Simulation summary

Calculations on the interstitially O-doped asymmetric Σ75 52.2° (3 -4 0)/(2 -11 10) GB of CsCl-type RuAl (MLFF-screened site, rank 66 out of 127 counting from the most stable, areal solute concentration 0.75 atoms/nm²) with r²SCAN (remark: not checked against measurements) yield an E_seg (vs. most stable site in bulk RuAl, negative = bound) of 0.20 eV.